Simulation summary

DFT-r2SCAN predicts that an O atom (bonded to 1 In, 1 Ga and 1 Zn at 1.84 to 2.08 Å) (the higher in coupling of 2 such) in amorphous InGaZnO4 of low density (5.24 g/cm³) (defect-free, quenched sample 5) (remark: such values missed their lab check; a learned potential made the glass) has a ¹⁷O quadrupolar coupling constant C_Q of 4.43 MHz and an EFG asymmetry parameter η of 0.68.